Task: estimate the HSE06-D3(BJ)//r²SCAN+rVV10 with a CCSD(T) cluster correction result for the reaction O-AlMeCl* + N2H4 → O-AlCl(NHNH2)* + CH4 (co-reactant's ligand exchange; following O-H* + AlMe2Cl → O-AlMeCl* + CH4; the grafted Al is bonded to one O and one OH of the surface) on α-cristobalite SiO2(101) with 4.9 single silanols per nm² (1.63 nm² cell) (remark: not checked against measurements; includes a rearrangement of the surface).
Answer: adsorption energy prior to reaction (negative values indicate binding) -1.27 eV